DFT results

DFT-HSE06 gives Ge substituting for Cu in Cu2ZnSiSe4 (Pmn21) (1 in 8) (remark: doubtful: the run may have ended in a false, metastable or unconverged electronic or spin state) a computed widest gap near the Fermi level of 1.185 eV, a computed gap between filled and empty levels of 0.000 eV, a net spin moment of the cell of 0.000 μB and a largest spin moment on one atom of 0.000 μB. In the lab, undoped Cu2ZnSiSe4 (wurtz-stannite, Pmn21) shows a band gap of 2.2 eV (300 K, indirect).
DFT-PBEsol gives P replacing Te in monoclinic K₂PtTe₂ (C2/m, monoclinic) (1 in every 14 substituted) a computed widest gap near the Fermi level of 0.339 eV and a computed gap between filled and empty levels of 0.339 eV.